Crystal & Symmetry & Case & Theory & Remark & Substitution energy [eV] \\
\hline
MgCd$_{3}$Hg$_{2}$S$_{6}$ & Cm, No. 8 & Al incorporated on the Hg sublattice (site 1 of 2), 1 in 6 & MACE-MPA-0 (machine-learned potential) & - & -2.01 \\
WTi$_{3}$C$_{4}$ & I4/mmm, No. 139 & vanadium incorporated on the W sublattice, 1 in 4 & PBEsol & - & -0.39 \\
Y$_{2}$PtSi$_{3}$ & P6/mmm, No. 191 & Co incorporated on the Pt sublattice, 1 in 4 & r²SCAN+rVV10 & - & 1.71 \\
GeS$_{2}$ & Pc, No. 7 & B incorporated on the Ge sublattice (site 5 of 6), 1 in 12 & r2SCAN & doubtful: it includes the strain energy of another functional's geometry & 1.07 \\
CdHgS$_{2}$ & Pmc2$_{1}$, No. 26 & Sb incorporated on the S sublattice (site 2 of 2), 1 in 16 & AM05 & doubtful: it includes the strain energy of another functional's geometry & 2.27 \\
full-Heusler CrCo$_{2}$Ga & - & Mo incorporated on the Cr sublattice, 1 in 8 & LDA & doubtful: it includes the strain energy of another functional's geometry & -0.02 \\
Ni$_{3}$Si & Pm$\bar{3}$m, No. 221 & Mg incorporated on the Si sublattice, 1 in 8 & PET-OMat-S (machine-learned potential) & - & 1.41 \\
MgYAu$_{2}$ & P6$_{3}$/mmc, No. 194 & Mn incorporated on the Mg sublattice, 1 in 8 & PET-OMat-S (machine-learned potential) & - & 1.11 \\
Ca$_{2}$RhIr$_{3}$Sn$_{4}$ & C222, No. 21 & As incorporated on the Sn sublattice (site 2 of 3), 1 in 12 & HSE06 & - & -0.13 \\
Hf$_{2}$Ti$_{3}$C$_{4}$ & C2/m, No. 12 & B incorporated on the C sublattice (next to 1 Hf and 5 Ti), 1 in 12 & r2SCAN & - & 1.32 \\
CsCl-type CoSi & Pm$\bar{3}$m, No. 221 & Mn incorporated on the Co sublattice, 1 in 16 & r2SCAN & - & -0.24 \\
1T-TaS$_{2}$ & - & vanadium incorporated on the Ta sublattice, 1 in 9 & r²SCAN+D3(BJ) & - & -0.14 \\
A15 Nb$_{3}$Ge & Pm$\bar{3}$n, No. 223 & Au incorporated on the Ge sublattice, 1 in 8 & AM05 & doubtful: it includes the strain energy of another functional's geometry & 0.87 \\
Ag$_{7}$Al & Fm$\bar{3}$m, No. 225 & Si incorporated on the Al sublattice, 1 in 4 & MS-PBEl & doubtful: it includes the strain energy of another functional's geometry & 1.24 \\
Cu3Au-type VIr$_{3}$ & - & Sb incorporated on the vanadium sublattice, 1 in 8 & PBEsol & - & 2.21 \\
In5AlAs4Sb2 & P1 & Bi substituting for Sb (next to 1 Al and 3 In), 1 in 4 & PBEsol & - & 0.42 \\
Cs$_{2}$NaTlF$_{6}$ & Fm$\bar{3}$m, No. 225 & Au incorporated on the Tl sublattice, 1 in 4 & LDA & doubtful: it includes the strain energy of another functional's geometry & 3.94 \\
W$_{2}$TiMoSe$_{8}$ & Pmm2, No. 25 & Br incorporated on the Se sublattice (next to 1 Mo and 2 W), 1 in 16 & HSE06 & doubtful: it includes the strain energy of another functional's geometry & 1.08 \\
Ba$_{2}$Au$_{4}$Sn$_{3}$Sb & C222, No. 21 & In incorporated on the Au sublattice (site 1 of 3), 1 in 12 & PBEsol & doubtful & 0.18 \\
GaSiTe$_{4}$ & I$\bar{4}$, No. 82 & S incorporated on the Te sublattice, 1 in 20 & SevenNet-l3i5 (machine-learned potential) & - & -0.61 \\
Al2AsSb & C2/m & Si substituting for Sb, 1 in 18 & PBEsol & - & 0.60 \\
Co$_{5}$Ag$_{3}$ & P1, No. 1 & Au incorporated on the Ag sublattice (next to 6 Ag and 6 Co), 1 in 12 & HSE06 & doubtful: it includes the strain energy of another functional's geometry & -0.50 \\
TiPt$_{12}$Sn$_{3}$ & P4/mmm, No. 123 & Ga incorporated on the Sn sublattice (site 1 of 2), 1 in 6 & PBEsol & - & -0.35 \\
RuO$_{3}$ & P6$_{3}$22, No. 182 & Cl incorporated on the O sublattice, 1 in 18 & r2SCAN & - & 0.88 \\
In$_{2}$S$_{3}$ & Pbam, No. 55 & P incorporated on the S sublattice (site 2 of 3), 1 in 24 & r²SCAN+D3(BJ) & - & 2.11 \\
Cd$_{2}$Zn$_{2}$Se$_{3}$Te & Cm, No. 8 & Br incorporated on the Se sublattice (site 1 of 6), 1 in 12 & r²SCAN+rVV10 & - & 1.04 \\
Nb$_{5}$B$_{2}$P & Fmmm, No. 69 & Bi incorporated on the P sublattice, 1 in 4 & HSE06 & - & 4.49 \\
Mo2SSeTe2 & P1 & P substituting for Se, 1 in 6 & r2SCAN & doubtful: it includes the strain energy of another functional's geometry & 1.24 \\
Sc3InN4 & Cmmm & Zr substituting for Sc (site 3 of 3), 1 in 12 & r²SCAN+D3(BJ)-ATM & - & 0.42 \\
Fe$_{6}$B$_{2}$Si & Immm, No. 71 & Os incorporated on the Fe sublattice (10-fold site), 1 in 24 & HSE06 & doubtful: it includes the strain energy of another functional's geometry & 0.47 \\
Y$_{2}$Rh$_{3}$Cu & R$\bar{3}$m, No. 166 & Au incorporated on the Cu sublattice, 1 in 4 & PBEsol & - & -0.36 \\
CaCuSn & P4/nmm, No. 129 & Ni incorporated on the Cu sublattice, 1 in 8 & r2SCAN & - & 0.01 \\